At the HSE06 on r2SCAN geometries level, an In atom (bonded to 6 O at 2.12 to 2.38 Å) in a-In–Ga–Zn–O with cation ratio In:Ga:Zn = 10:1:1 (defect-free quenched configuration #2) (remark: such values missed their lab check, which had only other elements; a learned potential made the glass) shows a ¹¹⁵In quadrupole coupling C_Q (eQV_zz/h) of -140 MHz.
At the HSE06 on r2SCAN geometries level, an In atom (bonded to 5 O at 2.04 to 2.33 Å) in a-In–Ga–Zn–O with cation ratio In:Ga:Zn = 4:1:1 (defect-free quenched configuration #4) (remark: such values missed their lab check, which had only other elements; a learned potential made the glass) shows a ¹¹⁵In quadrupole coupling C_Q (eQV_zz/h) of -327 MHz.
According to DFT (r2SCAN), an In atom (bonded to 5 O; 2.78 Å from the defect) at interstitial H (charge +1; as a hydroxyl; nearest metals Zn at 2.2 Å, Zn at 2.3 Å, Zn at 2.4 Å, In at 2.8 Å and In at 2.9 Å) in a-In–Ga–Zn–O with cation ratio In:Ga:Zn = 5:1:6 (remark: such values missed their lab check, which had only other elements; a learned potential made the glass) has a ¹¹⁵In quadrupole coupling C_Q (eQV_zz/h) of 319 MHz and an electric-field-gradient (EFG) asymmetry η of 0.49.
According to DFT (r2SCAN), an In atom (bonded to 6 O; to 5 O without the defect; 2.78 Å from the defect) at interstitial H (charge -1; as a hydroxyl; nearest metals Zn at 2.2 Å, Zn at 2.4 Å, In at 2.8 Å, Ga at 2.9 Å and Zn at 3.1 Å) in amorphous InGaZnO4 (remark: such values missed their lab check, which had only other elements; a learned potential made the glass; metals trap two of the electrons, and in HSE06 such forms are almost never as stable as charge +1; includes a lasting rearrangement of the glass) has a ¹¹⁵In quadrupole coupling C_Q (eQV_zz/h) of 109 MHz and an electric-field-gradient (EFG) asymmetry η of 0.54.
According to LAK on r2SCAN geometries, an In atom (bonded to 6 O at 2.08 to 2.35 Å) in amorphous oxide of In and Ga in the atomic ratio 1:1 (defect-free quenched configuration #4) (remark: such values missed their lab check, which had only other elements; a learned potential made the glass; the sign means little, as η is near 1) has a ¹¹⁵In quadrupole coupling C_Q (eQV_zz/h) of -160 MHz.
According to HSE06 on r2SCAN geometries, an In atom (with a share of the trapped electrons; neighbours O at 2.08, 2.09, 2.14 and 2.14 Å; H at 1.98 Å; nearest metal Zn at 3.11 Å; 1.98 Å from the defect) at an O vacancy holding one H (charge -1; as H on metal; the missing O was bonded to 3 In and 1 Zn; nearest metals In at 1.7 Å, In at 2.1 Å, In at 2.5 Å, In at 2.7 Å and Zn at 3.7 Å) in a-In–Ga–Zn–O with cation ratio In:Ga:Zn = 3:1:2 (remark: such values missed their lab check, which had only other elements; a learned potential made the glass; it may ionize in a larger cell; metals trap two of the electrons, and in HSE06 such forms are almost never as stable as charge +1) has a ¹¹⁵In quadrupole coupling C_Q (eQV_zz/h) of -144 MHz and an electric-field-gradient (EFG) asymmetry η of 0.48.
At the LAK on r2SCAN geometries level, an In atom (bonded to 5 O; 3.97 Å from the defect) at an O vacancy holding one H (charge +1; as H on metal; the missing O was bonded to 2 In, 1 Ga and 1 Zn; nearest metals Ga at 1.8 Å, In at 2.1 Å, Zn at 2.5 Å, In at 2.5 Å and In at 3.6 Å) in amorphous In-Ga-Zn oxide (In:Ga:Zn = 2:3:1) (remark: such values missed their lab check, which had only other elements; a learned potential made the glass) shows a ¹¹⁵In quadrupole coupling C_Q (eQV_zz/h) of 185 MHz.
At the HSE06 on r2SCAN geometries level, an In atom (bonded to 5 O; to 6 O without the defect; 3.16 Å from the defect) at an O vacancy (charge 0; the missing O was bonded to 2 Ga and 1 Zn; nearest metals Ga at 1.4 Å, Ga at 1.7 Å, Zn at 2.0 Å, Zn at 3.0 Å and In at 3.2 Å) in a-In–Ga–Zn–O with cation ratio In:Ga:Zn = 2:1:2 (remark: such values missed their lab check, which had only other elements; a learned potential made the glass) shows a ¹¹⁵In quadrupole coupling C_Q (eQV_zz/h) of -293 MHz.
According to DFT (r2SCAN), an In atom (bonded to 5 O; 3.06 Å from the defect) at interstitial H (charge +1; as a hydroxyl; nearest metals In at 2.6 Å, Zn at 2.6 Å, In at 2.7 Å, In at 3.1 Å and In at 3.2 Å) in amorphous oxide of In and Zn in the atomic ratio 2:1 (remark: such values missed their lab check, which had only other elements; a learned potential made the glass; includes a lasting rearrangement of the glass) has a ¹¹⁵In quadrupole coupling C_Q (eQV_zz/h) of 262 MHz and an electric-field-gradient (EFG) asymmetry η of 0.63.
At the DFT (r2SCAN) level, an In atom (bonded to 6 O; 2.91 Å from the defect) at interstitial H (charge +1; as a hydroxyl; nearest metals In at 2.3 Å, Zn at 2.5 Å, In at 2.6 Å, In at 2.6 Å and In at 2.9 Å) in amorphous oxide of In and Zn in the atomic ratio 1:1 (remark: such values missed their lab check, which had only other elements; a learned potential made the glass) shows a ¹¹⁵In quadrupole coupling C_Q (eQV_zz/h) of 192 MHz and an electric-field-gradient (EFG) asymmetry η of 0.10.
At the LAK on r2SCAN geometries level, an In atom (with a share of the trapped electrons; neighbours O at 2.12, 2.19, 2.21 and 2.30 Å; nearest metal In at 2.99 Å; 3.92 Å from the defect) at interstitial H (charge -1; as a hydroxyl; nearest metals In at 2.6 Å, In at 2.7 Å, In at 2.7 Å, In at 3.2 Å and In at 3.2 Å) in amorphous In2O3 (remark: such values missed their lab check, which had only other elements; a learned potential made the glass; it may ionize in a larger cell; metals trap two of the electrons, and in HSE06 such forms are almost never as stable as charge +1; includes a lasting rearrangement of the glass) shows a ¹¹⁵In quadrupole coupling C_Q (eQV_zz/h) of 159 MHz and an electric-field-gradient (EFG) asymmetry η of 0.88.
At the HSE06 on r2SCAN geometries level, an In atom (bonded to 5 O and 1 H; to 6 O without the defect; 1.87 Å from the defect) at an O vacancy holding two H (charge 0; as two H on metals; the missing O was bonded to 4 In and 1 Zn; nearest metals Zn at 1.7 Å, In at 2.4 Å, In at 2.6 Å, In at 2.7 Å and In at 2.7 Å) in amorphous oxide of In and Zn in the atomic ratio 5:1 (remark: such values missed their lab check, which had only other elements; a learned potential made the glass) shows a ¹¹⁵In quadrupole coupling C_Q (eQV_zz/h) of 272 MHz.